DFT results

Calculations on tetragonal ordered LaIr₂Sb₁.₅As₀.₅ (space group P4̄m2) with DFT-r2SCAN yield an enthalpy of formation of -0.78 eV per atom.

With DFT-r2SCAN, we obtain for NbW2Mo (space group Fm-3m) an enthalpy of formation of -0.04 eV per atom.